r2SCAN+rVV10 predicts that the (101) surface of bismuthinite (Bi2S3) in Pnma has a surface energy per unit area of 0.36 J/m2.
DFT-r2SCAN predicts that the rhombohedral Na$_4$O$_8$Pt$_3$ (0001) surface in R$\bar{3}$m, no. 166 has a surface energy per unit area of 0.70 J/m2.
DFT-r2SCAN predicts that the trigonal C$_3$NbTi$_2$ (10$\bar{1}$2) surface in P$\bar{3}$m1, no. 164 has a surface energy per unit area of 1.61 J/m2.
DFT-r2SCAN predicts that the (01-12) surface of LiAgF2 in R-3m has a surface energy per unit area of 0.31 J/m2.